Calculated properties

Q: What does PBE give for beta-carborundum (110) (9.2 Å film, hydrogen-capped) (remark: doubtful: it includes the strain energy of another functional's geometry)?
A: The surface energy relative to the bulk and H2 molecules is -0.163 J/m².

Q: What does SevenNet-0 (machine-learned potential) give for wurtzite SiGe (112̄0) (7.9 Å film, hydrogen-capped)?
A: The surface energy relative to the bulk and H2 molecules is 0.140 J/m².